Calculated properties

When an O atom (bonded to 3 In at 2.05 to 2.11 Å) in glassy In2O3 (melt-quench model no. 2, without defects) is calculated with r2SCAN with semicore states (remark: such values missed their lab check; a learned potential made the glass), the quadrupole coupling C_Q of ¹⁷O is 4.95 MHz.